First-principles data

Crystal	System	Functional	Remark	Result
monoclinic HfO2	iron diffusing interstitially, path: the lowest for long-range travel, charge +3	hybrid DFT (HSE06)	a change of spin could lower the barrier; a rival form or path lies close; the supercell may bias an open shell's anisotropy; not checked against measurements	∂Em/∂ε_biax in the (001) plane, tensile strain positive 32 meV/%; strain coefficient of the migration energy under uniaxial tension along [100] 42 meV/%
wurtzite AlN	vanadium diffusing interstitially, path: the lowest for long-range travel within one plane, charge +2	DFT (r2SCAN)	depends on the cell's size; a rival form or path lies close; the supercell may bias an open shell's anisotropy; not checked against measurements	∂Em/∂ε_biax in the (001) plane, tensile strain positive 98 meV/%; (∂Em/∂ε)_min over orientations, uniaxial stress along [100], tension positive 25 meV/%; largest (most positive) strain coefficient of the migration energy among orientations, under uniaxial tension along [100] 40 meV/%